First-principles data

When Au5Li [F-43m, #216] is calculated with PET-OMat-S (machine-learned potential) (remark: without LO-TO splitting), the top zone-centre optical mode is 224 1/cm.